compound & system & method & remark & E_TS relative to the separated reactants [eV] & activation barrier relative to the adsorbed state [eV] \\
\hline
non-crystalline SiO2 with 4.1 surface OH groups per square nanometer & reaction [CH2O3S]H* + RuO4 → [CH2O3S]ORuO2(OH)* at a full inhibitor layer of methanesulfonic acid (bound by MeSO3H + OH* → CH3SO3* + H2O; 3.4 per nm²), less one molecule per cell,, 1.45 nm² surface unit cell & rev-vdW-DF2//r2SCAN+rVV10 & not checked against measurements; an unconfirmed saddle; one patch of a glass that a learned potential made; the slab has a lower form & 0.97 & 1.45 \\